{"formula": "the reaction CH3OH* → CH2OH* + H* on Mo(321) precovered with 9.0 CO per nm²", "case": "1.11 nm² cell", "xc": "harmonic transition-state theory on RPBE//rev-vdW-DF2", "remark": "the layer has a lower arrangement that the search missed; the search may have missed a lower arrangement of the layer; any barrier to entering the layer is left out", "base-10 logarithm of the reaction probability per incident gas molecule at 300 °C, if not blocked by the layer": -17.9}
{"formula": "reaction Ru(acac)3* → Ru(acac)2* + acac* on Ru(0001) predosed with 3.1 C₂H₅ per nm²", "case": "1.59 nm² cell, acac: acetylacetonate", "xc": "harmonic transition-state theory on RPBE//rev-vdW-DF2", "remark": "a lower path may have been missed; any barrier to entering the layer is left out; only an estimate, as no saddle converged; may be too fast, as any rise to the separated fragments isn't counted", "base-10 logarithm of the reaction probability per incident gas molecule at 300 °C, if not blocked by the layer": -39.3}